[DFT-PBEsol] Mn4TaS8 [R-3m]: E_f = -0.65 eV per atom
[r²SCAN+rVV10] antifluorite Na2O: calculated density = 2.50 g/cc, cohesive energy Ec = 3.09 eV per atom; vs observed: density 2.395 g/cm³, cohesive energy 210 kcal/mol (298 K)
[optB86b-vdW] SeI2 [P42/mnm]: average volume per atom = 40.5 Å^3/atom
[DFT-PBE] Sn3Pt5Mg5Y2 [P3m1]: net magnetic moment μ = 0.00 μB/atom